Q: What does GGA-PBEsol give for a stack of monoclinic HfO2(010) between TiN(001) electrodes (interface (2)) (remark: one small model of the interface; the same calculation in HSE06 failed its lab check)?
A: The electron Schottky barrier height at the metal/oxide interface is 0.61 eV.